r²SCAN run on CsRbSnFI5 (Imm2) finished: ρ = 4.192 g/cc, mean nearest-neighbour distance = 2.934 angstrom, lattice parameter along the a axis = 8.331 angstrom, b = 8.396 angstrom, c lattice constant = 11.22 angstrom, average distance from the F site to the atoms in its nearest-neighbour shell = 1.983 angstrom
PBEsol run on GaAl3Se6 (R-3) finished: ρ = 4.893 g/cc, mean nearest-neighbour distance = 2.547 angstrom, lattice parameter along the a axis = 6.346 angstrom, c lattice constant = 18.23 angstrom, Se-site bond length averaged over the 4 nearest neighbours = 2.566 angstrom
PBE run on BaSc2NbO6 (R32) finished: ρ = 5.006 g/cc, mean nearest-neighbour distance = 2.032 angstrom, lattice parameter along the a axis = 5.766 angstrom, c lattice constant = 14.38 angstrom, Nb-site bond length averaged over the 3 nearest neighbours = 1.937 angstrom
PBEsol run on TiMoN2 (P-3m1) finished: ρ = 7.422 g/cc, mean nearest-neighbour distance = 2.128 angstrom, lattice parameter along the a axis = 2.833 angstrom, c lattice constant = 5.531 angstrom, Ti-site bond length averaged over the 6 nearest neighbours = 2.114 angstrom
PBEsol run on AgCrSeTe (R3m), at 4 GPa finished: ρ = 6.943 g/cc, mean nearest-neighbour distance = 2.464 angstrom, minimum distance from Ag to its nearest neighbors = 2.585 angstrom, volume change = -16.39 %
PBEsol run on Ag3In3Sn2 (Pmm2) finished: ρ = 8.373 g/cc, mean nearest-neighbour distance = 2.891 angstrom, lattice parameter along the a axis = 4.482 angstrom, b = 6.186 angstrom, c lattice constant = 6.476 angstrom, average distance from the In site to the atoms in its nearest-neighbour shell = 3.102 angstrom
PBE run on Sc2Br3I3 (P-6) finished: ρ = 3.076 g/cc, mean nearest-neighbour distance = 2.808 angstrom, lattice parameter along the a axis = 10.96 angstrom, c lattice constant = 3.682 angstrom, Sc-site bond length averaged over the 9 nearest neighbours = 3.252 angstrom
PBEsol run on SrCaZrRuO6 (Pmmm) finished: ρ = 5.422 g/cc, mean nearest-neighbour distance = 2.137 angstrom, lattice parameter along the a axis = 3.973 angstrom, b = 5.637 angstrom, c lattice constant = 5.688 angstrom, Ca-site bond length averaged over the 12 nearest neighbours = 2.815 angstrom
r²SCAN run on CsCl-type ruthenium aluminide, (001) in-plane biaxial strain of -1.2% finished: ρ = 8.126 g/cc, mean nearest-neighbour distance = 2.571 angstrom, minimum distance from Ru to its nearest neighbors = 2.571 angstrom, longest Ru bond length in the first coordination shell = 2.571 angstrom, ε⊥ (normal to the (001) plane) = 1.096 %; vs observed: unstrained RuAl (CsCl type (B2), Pm-3m): density = 7.87 g/cm³ (theoretical density)
PBE run on HfSi (hafnium monosilicide) (F-43m) finished: ρ = 6.184 g/cc, mean nearest-neighbour distance = 2.621 angstrom, lattice parameter along the a axis = 6.054 angstrom, min. NN distance for Hf = 2.621 angstrom; vs observed: HfSi (FeB type, Pnma): density = 10.27 g/cm³
PBE run on AgNiAl3 (R3m) finished: ρ = 5.343 g/cc, mean nearest-neighbour distance = 2.650 angstrom, lattice parameter along the a axis = 2.851 angstrom, Ni-site bond length averaged over the 12 nearest neighbours = 2.719 angstrom
PBEsol run on Sr2ZrSnO6 (P4mm) finished: ρ = 5.812 g/cc, mean nearest-neighbour distance = 2.205 angstrom, lattice parameter along the a axis = 4.107 angstrom, c lattice constant = 8.148 angstrom, min. NN distance for Sn = 2.013 angstrom
PBEsol run on wurtzite boron phosphide finished: ρ = 3.004 g/cc, mean nearest-neighbour distance = 1.952 angstrom, lattice parameter along the a axis = 3.180 angstrom, c lattice constant = 5.275 angstrom, min. NN distance for B = 1.952 angstrom; vs observed: BP (sphalerite, F-43m): density = 2.89 g/cm³ (300 K, pycnometry)
PBEsol run on W2ReO9 (P-3m1) finished: ρ = 7.071 g/cc, mean nearest-neighbour distance = 1.886 angstrom, lattice parameter along the a axis = 5.367 angstrom, c lattice constant = 6.569 angstrom
PBE+D3(BJ) run on PdTe2 (P-3m1) finished: ρ = 8.400 g/cc, mean nearest-neighbour distance = 2.710 angstrom, lattice parameter along the a axis = 4.045 angstrom, c lattice constant = 5.045 angstrom, Pd-site bond length averaged over the 6 nearest neighbours = 2.710 angstrom; vs observed: density = 8.33 g/cm³ (Cd(OH)2 (C6) type, single crystal, pycnometry), a = 4.037, c = 5.126 Å (Cd(OH)2 type, 293 K, X-ray powder diffraction)
PBE run on fluorite-type PtAl2 (Fm-3m), -2% biaxial strain in the (001) plane finished: ρ = 7.983 g/cc, mean nearest-neighbour distance = 2.564 angstrom, minimum distance from Al to its nearest neighbors = 2.564 angstrom, longest Al bond length in the first coordination shell = 2.564 angstrom, ε⊥ (normal to the (001) plane) = 2.693 %; vs observed: unstrained PtAl2 (Fm-3m): density = 7.963 g/cm³ (X-ray)
r²SCAN run on AuO2 (gold dioxide) (P42/mnm) finished: ρ = 10.68 g/cc, mean nearest-neighbour distance = 2.016 angstrom, lattice parameter along the a axis = 4.578 angstrom, c lattice constant = 3.398 angstrom, min. NN distance for Au = 2.016 angstrom
PBEsol run on defect chalcopyrite zinc gallium selenide finished: ρ = 5.252 g/cc, mean nearest-neighbour distance = 2.427 angstrom, lattice parameter along the a axis = 5.505 angstrom, c lattice constant = 10.87 angstrom, Se-site bond length averaged over the 3 nearest neighbours = 2.433 angstrom; vs observed: density = 5.21 g/cm³ (defect chalcopyrite, structure type marked uncertain), a = 5.496, c = 10.99 Å (thiogallate)
PBEsol run on Au2Mn2AsSb (P4mm) finished: ρ = 10.98 g/cc, mean nearest-neighbour distance = 2.648 angstrom, lattice parameter along the a axis = 3.747 angstrom, c lattice constant = 7.545 angstrom, Au-site bond length averaged over the 12 nearest neighbours = 2.944 angstrom
PBE run on MgVHg6 (P-6m2) finished: ρ = 12.09 g/cc, mean nearest-neighbour distance = 3.095 angstrom, lattice parameter along the a axis = 6.288 angstrom, c lattice constant = 5.130 angstrom, V-site bond length averaged over the 12 nearest neighbours = 3.132 angstrom
PBE run on HfVN2 (P-6m2) finished: ρ = 10.30 g/cc, mean nearest-neighbour distance = 2.158 angstrom, lattice parameter along the a axis = 2.936 angstrom, c lattice constant = 5.560 angstrom, V-site bond length averaged over the 6 nearest neighbours = 2.122 angstrom
PBE+D3(BJ) run on TaMoS3Se (P3m1) finished: ρ = 6.720 g/cc, mean nearest-neighbour distance = 2.454 angstrom, lattice parameter along the a axis = 3.258 angstrom, c lattice constant = 12.15 angstrom, Ta-site bond length averaged over the 6 nearest neighbours = 2.457 angstrom
PBEsol run on AgPt2AsO4 (Immm) finished: ρ = 10.60 g/cc, mean nearest-neighbour distance = 1.968 angstrom, lattice parameter along the a axis = 3.261 angstrom, b = 4.712 angstrom, c lattice constant = 12.99 angstrom, As-site bond length averaged over the 8 nearest neighbours = 2.395 angstrom
PBE+D3(BJ) run on In2NBr (R3m) finished: ρ = 5.654 g/cc, mean nearest-neighbour distance = 2.544 angstrom, lattice parameter along the a axis = 3.618 angstrom, c lattice constant = 25.14 angstrom, Br-site bond length averaged over the 4 nearest neighbours = 2.973 angstrom